Computed values

r2SCAN+rVV10 gives MgF2(101) (rutile type) covered by Au(111) an interfacial separation of 2.63 angstrom.